First-principles data

CoSr$_2$O$_3$Cl (P4/nmm) / PBE / ΔH$_f$: -2.1 eV/atom
W$_2$Ta$_2$Sr$_2$O$_{13}$ (I4/mmm) / r²SCAN / total magnetic moment per atom: 0.0 μB/atom
CoAgF$_3$ (R-3) / r2SCAN+U / volumetric mass density: 5.35 g cm⁻³
Be$_3$P$_4$O$_{13}$ (P1) / r²SCAN (remark: without LO-TO splitting) / highest-frequency Γ mode without LO–TO splitting: 1293 cm-1
tolbachite (copper(II) chloride) / r2SCAN+D4 / total magnetic moment per atom: 0.0 μB/atom
Cd$_3$Sr (P6$_3$/mmc) / r²SCAN / ΔH$_f$: -0.3 eV/atom
Al$_7$Pt$_4$Lu$_3$ (Immm) / r²SCAN / total magnetic moment per atom: 0.0 μB/atom
MgZnS2 (Pmc21) / G0W0 with the Wannier-Mott model (from r2SCAN) (remark: with the Wannier-Mott model standing in for that equation) / computed optical band gap (G0W0-BSE): 4.36 eV
GdSeF (P4/nmm) / r²SCAN / total magnetic moment per atom: 2.3 μB/atom
Li$_3$SbSe$_4$ (P-43m) / HSE06 / cell volume per atom: 32 Å³/atom
NiCdTe (F-43m) / r²SCAN / ΔH$_f$: -0.1 eV/atom
Mn8Co3Ni3Cu2 (Pm-3m) / r²SCAN / maximum on-site magnetic moment: 3.61 μB / μ$_{0M}$: 2.15 T / abs(P(E$_F$)): 15 % / energy gain of the FM state over the most stable alternative spin configuration: 103 meV per magnetic atom
AuTlO (I-4m2) / r2SCAN+rVV10 / cell volume per atom: 21 Å³/atom
Ga$_5$Rh$_4$Ru (P4/m) / r²SCAN / total magnetic moment per atom: 0.0 μB/atom
AlCoLiO$_4$ (C2/c) / r2SCAN+U / cell volume per atom: 9 Å³/atom
Mo$_2$NbB$_6$ (P6/mmm) / r²SCAN / total magnetic moment per atom: 0.0 μB/atom
IrCo$_3$Y$_2$ (R-3m) / r²SCAN / ΔH$_f$: -0.4 eV/atom
MgCoSi (P4/nmm) / r²SCAN / total magnetic moment per atom: 0.0 μB/atom
Cd$_6$UTh (P-6m2) / PBE / volumetric mass density: 9.51 g cm⁻³ / energy relative to the most stable decomposition products: 149 meV/atom / E$_{coh}$: 2.08 eV/atom / density of states at the Fermi level: 0.96 per eV per atom
GaRhMoNb$_5$ (Pmm2) / PBE / cell volume per atom: 17 Å³/atom
LaSc(BO3)2 (R-3) / r2SCAN+U / volumetric mass density: 4.24 g cm⁻³ / energy relative to the most stable decomposition products: 16 meV/atom
Co$_3$Mn$_2$Sc (R-3m) / r²SCAN / cell volume per atom: 14 Å³/atom
SnBiBaRbTe$_4$Se (Cmc2$_1$) / r2SCAN+rVV10 / volumetric mass density: 5.71 g cm⁻³ / E$_{coh}$: 3.33 eV/atom
AlNiTa (F-43m) / r²SCAN / computed energy gap: 0.3 eV